When Cd₂Hg₆SeS₃Te₄ (No. 6) is calculated with DFT-r2SCAN, the formation energy is -0.29 eV per atom.
We ran DFT-PBEsol on GaIn₂Sc₂N₅ (No. 160) and found that its formation energy is -0.79 eV per atom.
We ran DFT-r2SCAN on a sheet of Hf3S2SeTe3 (R3) (1 layer) (remark: doubtful: it includes the strain energy of another functional's geometry) and found that its formation energy is -1.33 eV per atom.
We ran PET-OMAD-S (machine-learned potential) on Ga₃AlCu₄Ag₄Ti₄ (No. 215) and found that its formation energy is -0.14 eV per atom.
We ran DFT-HSE06 on NbLi₃O₄ (No. 217) and found that its formation energy is -2.50 eV per atom.
When a sheet of LaTlI (P-3m1) (1 layer) is calculated with r2SCAN+D3(BJ), the formation energy is -1.20 eV per atom.
We ran r2SCAN+rVV10 on PtHfSi₂ (No. 31) (remark: doubtful: it includes the strain energy of another functional's geometry) and found that its formation energy is -0.65 eV per atom.
We ran SevenNet-0 (machine-learned potential) on Al₂Co₅Ti₃ (No. 123) and found that its formation energy is -0.56 eV per atom.